DFT results

K₄Cu₃PdF₁₂ (space group P4₂/mmc, no. 131) | r2SCAN+U | energy above hull 15 meV/atom | density 4.10 g/cm³
SrIr (space group Cmcm, no. 63) | DFT-r2SCAN | quadrupole coupling size (Ir) 84.2 MHz | highest NQR line (Ir) 47.9 MHz
Rb₂NaMnO₄ (space group P2₁/m, no. 11) | r2SCAN + spin-orbit coupling | magnetic anisotropy constant 0.0002 MJ/m³ | magnetic anisotropy energy 0.0002 meV per magnetic atom
ThP(100) (Fm-3m)/TaN(11-20) (P-62m) | r2SCAN+rVV10 | contact potential -2.21 eV
CaIrSn (space group P4/nmm, no. 129) | r2SCAN+rVV10 | quadrupole coupling size (Ir) 44.9 MHz | highest NQR line (Ir) 22.5 MHz
bilayer with SnSe₂ on top of Bi₂Te₃ | HSE06 with a spin-orbit shift | calculated lower sheet's gap 0.439 eV | calculated upper sheet's gap 1.452 eV
La₁₀RuAl₃ (space group P6₃/mmc, no. 194) | DFT-r2SCAN | electrons outside the atoms per formula unit 0.22
CsN₃(110) (I4/mcm)/SiC₂N₄(111) (Pn-3m) | r2SCAN+rVV10 | work of separation 0.35 J/m²
Fd-3m C(100) on Fm-3m AgBr(100) | r2SCAN+rVV10 | interface dipole -0.75 eV
Y4Ag3Au (space group P4/mmm), 197Au Mössbauer spectrum | DFT-r2SCAN | quadrupole splitting (Au) -0.46 mm/s | field gradient Vzz (Au) -4.38 ×10²¹ V/m² | field gradient's asymmetry (Au) 0.00
AgIrF₇ (space group Pnma, no. 62) | r2SCAN shifted to the HSE06 gap | refractive index at 589 nm 2.98
K3Sc2CrSe6 (space group C2/m) | r2SCAN+rVV10 shifted to the HSE06 gap | onset of direct absorption at 10 per μm 2.89 eV
Sr₃SiO (space group Pnma, no. 62), N_O defect, at the chemical potential limit most favorable to the defect | r2SCAN+rVV10 with HSE06 band edges | formation energy with Fermi level at valence band top (charge 0) 0.42 eV | formation energy with Fermi level at valence band top (charge -1) 0.42 eV
ordered Hf₀.₇₅Zr₀.₂₅Co₂ (space group R3m, no. 160) | r2SCAN + spin-orbit coupling | magnetic anisotropy constant 0.25 MJ/m³ | magnetic anisotropy energy 0.032 meV per magnetic atom | magnetic anisotropy field 1.1 T | magnetic hardness parameter 0.96 | bound on the energy product 66 kJ/m³
K3Sr2NpSe6 (space group C2/m) | r2SCAN+rVV10 | net magnetic moment 0.00 μB/atom
YPd8Au2 (space group C2/m), 197Au Mössbauer spectrum | DFT-r2SCAN | quadrupole splitting (Au) -0.12 mm/s | field gradient Vzz (Au) -1.09 ×10²¹ V/m² | field gradient's asymmetry (Au) 0.58
amorphous Ti₀.₉Sm₀.₁O₁.₁₉N₀.₅₁/MoS₂ monolayer heterojunction | DFT-r2SCAN (remark: a learned potential made the glass; this method failed its lab check) | insulator density 4.053 g/cm³ | insulator's optical permittivity 5.951
IrBiSb (space group P21/c) | DFT-r2SCAN | field gradient Vzz (Ir) 11.8 ×10²¹ V/m² | field gradient's asymmetry (Ir) 0.47 | quadrupole coupling size (Ir) 232 MHz | highest NQR line (Ir) 120 MHz
CrNi14Rh (space group Amm2) | r2SCAN + spin-orbit coupling | orbital moments (spins along b, Cr) -0.016 μB | orbital moments (spins along b, Rh) 0.016 μB | orbital moments (spins along c, Cr) 0.010 μB | orbital moments (spins along c, Rh) -0.006 μB
Sb(01-12) contact to ZrS₂ monolayer | r2SCAN+rVV10 | spacing 3.189 Å | change of vacuum level on adding the sheet 1.008 eV
Ca₂PtCu (space group Amm2, no. 38) | DFT-r2SCAN | field gradient Vzz (Pt) 12.7 ×10²¹ V/m² | field gradient's asymmetry (Pt) 0.53
YGaI (space group P-3m1, no. 164), mobile holes (h⁺) | r2SCAN + spin-orbit coupling (remark: The undoped crystal's own electrons and holes change the coefficient by 10 μV/K or more up to 10²¹ per cm³ at 300 K, up to 10²¹ at 600 K and up to 10²¹ at 900 K, and the second set's often at heavier doping and lower temperature too. Those values, of which some even have their sign reversed, hang on the overlap, and on giving electrons and holes the same relaxation time. r2SCAN can close a real gap. HSE06 gives these bands no gap) | Seebeck coefficient at 300 K (doping 1e+21 per cm³) 9 μV/K
Sr₂Au (space group Pnnm, no. 58), Mössbauer hyperfine parameters of 197Au | DFT-r2SCAN | quadrupole splitting (Au) -0.38 mm/s | field gradient Vzz (Au) -3.58 ×10²¹ V/m² | field gradient's asymmetry (Au) 0.06
CoCr₂TiO₆ (space group R3, no. 146) | DFT-r2SCAN | Curie temperature 146 K | mean field temperature 228 K | magnon bandwidth 45 meV | spin wave stiffness 157 meV Å² | exchange stiffness 1.9 pJ/m